Task: estimate the TPSS result for CsRbK2Au2Sb2 [Pm] (remark: doubtful: it includes the strain energy of another functional's geometry).
Answer: energy of mixing from RbKAuSb and CsKAuSb in the Ama2 structure 0.911 meV/atom